Computed values

gaseous MoF5(NH2), name: amidopentafluoromolybdenum by binary-encounter-Bethe (BEB) theory on Hartree-Fock orbitals with an ωB97M-V threshold (remark: not checked against measurements; Hartree-Fock's electronic state may differ from DFT's) → total electron-impact ionization cross section at 100 eV 9.96 Å², total electron-impact ionization cross section at 200 eV 9.31 Å², total electron-impact ionization cross section at 500 eV 6.23 Å², total electron-impact ionization cross section at 1000 eV 3.99 Å²